| crystal | theory | Co–Cl interatomic distance for the bond that reacts in the first reactant [Å] | Mayer bond order (MBO) of the reactive Co–Cl bond in the first reactant | net charge on the Co atom in reactant 1 by Hirshfeld partitioning [e] | reacting Si-H bond distance in reactant 2 [Å] | Mayer bond order of the reacting Si-H bond in the second reactant | Hirshfeld charge on Si in the second reactant [e] |
|---|---|---|---|---|---|---|---|
| the gas-phase ligand exchange CoCl2 + SiH(CH3)3 → CoHCl + SiCl(CH3)3 | ωB97X-D3(BJ) | 2.09 | 1.13 | 0.44 | 1.49 | 0.94 | 0.36 |